Simulation summary

one V atom on free-standing monolayer 1H-MoSe2 with two neighbouring empty Se columns was studied in rev-vdW-DF2 on r2SCAN+rVV10 geometries (remark: the same calculation in r2SCAN+rVV10 missed its lab check), where its binding energy (at its deepest site, against the free atom, positive if bound) equals 5.05 eV, its energy relative to the free atom (at the transition state for passing through) equals -4.36 eV, its energy relative to an adatom on the pristine sheet (at its deepest site) equals -2.89 eV and its energy relative to an adatom on the pristine sheet (at the transition state for passing through) equals -2.20 eV.

Within r2SCAN meta-GGA, the pair of substitutional As on the Si site and off-centre substitutional N on the Ni site in NiSi (nickel silicide) (Pnma, No. 62) (MnP-type structure, 96-site supercell, pair separation 2.82 Å, lattice-site separation 2.36 Å, no shared host neighbors, N coordinated by 3 Si and 1 Ni) (remark: not checked against measurements; may include binding to the vacancy beside N; the interaction reaches far, so further shells and periodic images may matter) is found to have a binding energy (positive if they attract) of 0.216 eV.

Within rev-vdW-DF2 on r2SCAN+rVV10 geometries, single Zn atom on freestanding monolayer 1H-MoTe₂ with a V_Mo defect (remark: the same calculation in r2SCAN+rVV10 missed its lab check) is found to have a binding energy (at its deepest site, against the free atom, positive if bound) of 1.64 eV, an energy relative to the free atom (at the transition state for passing through) of -0.13 eV, an energy relative to an adatom on the pristine sheet (at its deepest site) of -1.50 eV and an energy relative to an adatom on the pristine sheet (at the transition state for passing through) of 0.02 eV.

The C-N pair (interstitial C and interstitial N) in Mo (Im-3m) (108-site supercell, 3.66 Å apart, sharing 1 host neighbour, C beside 6 Mo, N beside 6 Mo) was studied in RPBE on rescaled r2SCAN geometries (remark: not checked against measurements; the interaction reaches far, so further shells and periodic images may matter), where its binding energy (positive if they attract) equals 0.343 eV.